DFT results

trigonal ordered YIn₀.₅Ga₀.₅CO (P3m1), m/n superlattice, m = 1, n = 1 by HSE06 -> calculated band gap Eg 2.26 eV
monoclinic NbAsP (Cm) by LDA -> calculated band gap Eg 0.00 eV
tetragonal ordered PdAl₀.₅Ga₀.₅ (P4/mmm), m/n superlattice, m = 1, n = 1 by r2SCAN -> bulk elastic modulus 163 GPa
LiLa2AuO2S2 (P-4m2) by MACE-MPA-0+D3(BJ) (machine-learned potential) -> enthalpy of formation -2.38 eV atom⁻¹